Simulation summary

In₇As₅Sb₂ [I4̄m2] was studied in DFT-r2SCAN, where its formation energy equals -0.33 eV per atom.